First-principles data

BaAsO3 (space group No. 14) by r²SCAN → shear modulus 14 GPa, Young's modulus 37 GPa
Ba2LuGaSe5 (space group Cmc21) by r²SCAN → shear modulus 21 GPa, Young's modulus 52 GPa